Computed values

* LiLa2NbO6 in P21/c: r²SCAN electron effective mass 2.13 m_e
* LiCu2InTiSe4 in P-42m: AK13 electron effective mass 3.28 m_e
* C8H6Te2 in P2_1/c, pressurized to 1 GPa: r2SCAN+D3(BJ) (remark: doubtful) electron effective mass 1.79 m_e
* Ag2 Mg1 Si1 Te4 in I-42m: HSE06 electron effective mass 0.16 m_e
* Hf1 O5 Pb1 Si1 in C2/c, ε_biax = +1.5% in the (100) plane, all other strains zero: r²SCAN (remark: doubtful) electron effective mass 1.40 m_e
* C1 Cs1 F1 O3 Sr1 in P-6m2, ε_biax = -1% in the (11-20) plane: LDA electron effective mass 0.49 m_e
* Zn4S2SeTe in Pm, -1.6% biaxial strain in the (001) plane: PBEsol electron effective mass 0.15 m_e
* Ga2 In4 S1 Se5 in P3m1, ε_[1-100] = -1.2%, uniaxial: rev-vdW-DF2 electron effective mass 0.07 m_e
* Ca2 O6 Sc1 Ta1 in Fm-3m, keeping the ScPb2TaO6 lattice: PBEsol electron effective mass 0.55 m_e
* In5 Li1 S4 Se4 in P-42m, ε_[110] = -1%, uniaxial: PBEsol electron effective mass 0.14 m_e
* Al1 Ga1 Sb2 in Pmm2: r²SCAN (remark: doubtful) electron effective mass 0.08 m_e
* In2O3 in Pbcn, +1.2% shear strain between [001] and [010]: LDA electron effective mass 0.14 m_e [experimental value: unstrained In2O3 (Ia-3): electron mass 0.3 m_e (density-of-states)]
* CuAu-ordered CuGaS2: LDA electron effective mass 0.13 m_e [experimental value: CuGaS2 (I-42d): electron mass 0.13 m_e (phase-shift-difference)]
* C4H4N8 in P2_1/c, pressurized to 1.5 GPa: r2SCAN+D4 electron effective mass 1.47 m_e
* Li1 O4 Sc1 Zn2 in I-42m: OFR2 electron effective mass 0.39 m_e
* Ba1 Hf1 O8 Sb2 in C2/m, ε_biax = -0.75% in the (001) plane: LMBJ electron effective mass 0.69 m_e
* Ag1 K5 O2 Te1 in P4/mmm: AM05 electron effective mass 0.53 m_e
* Lu2 O5 Sr2 in P4/mmm: WC electron effective mass 0.36 m_e
* As1 B4 P3 in R3m: LDA electron effective mass 0.30 m_e
* I1 O1 Sc1 in Pmmn: MVS electron effective mass 1.34 m_e
* Cd2Mg6S5Te3 in P3m1, -1% biaxial strain in the (0001) plane: HSE06 electron effective mass 0.27 m_e
* Ca1 F6 Ti1 in Fm-3m, ε_biax = +2% in the (001) plane: WC (remark: doubtful: the result may have an error that comes from the set-up or the analysis) electron effective mass 4.52 m_e
* Li14 N6 O3 P2 in P-3: PBEsol electron effective mass 0.65 m_e
* C12H8AgN5O3 in C2: r2SCAN+D3(BJ) (remark: doubtful) electron effective mass 2.52 m_e
* Ge4 Se1 Te3 in Pmc2_1: LDA+SOC (remark: doubtful) electron effective mass 0.35 m_e
* BaZrPbO5 in C2/c, -0.5% biaxial strain in the (100) plane: PBEsol electron effective mass 0.35 m_e
* C6 Co1 Cs2 N6 Na1 in Fm-3m, ε_biax = +2.4% in the (001) plane: HSE06 (remark: doubtful) electron effective mass 5.31 m_e
* Ag1 Br7 Cs2 in I4/mmm: MS1 electron effective mass 0.43 m_e
* Ag2 Ge1 S3 in Cmc2_1, ε_biax = +0.8% in the (100) plane: PBEsol electron effective mass 0.10 m_e
* Al2 S3 in Imm2: AM05 electron effective mass 0.39 m_e
* Cu1 Sc1 Se2 in P3m1: TASK electron effective mass 0.76 m_e
* LiSbSe2 in R-3m: PBEsol electron effective mass 0.17 m_e